| Compound | System | Functional | Remark | Molar sublimation entropy Δ_subS_m(298 K, 1 bar) [J/(mol K)] |
|---|---|---|---|---|
| formation of WC4F6O4(g) from 1/2 W2(O2CCF3)4(s) | molecules joined by long bonds, space group P-1, 1 formula unit per primitive cell, hypothetical packing copied from the Mo analogue | rev-vdW-DF2 | this method missed its lab check on differences between like compounds; probably too high, as the crystal has no thermal expansion or disorder; a very soft mode may overstate the entropy and pressure | 280 |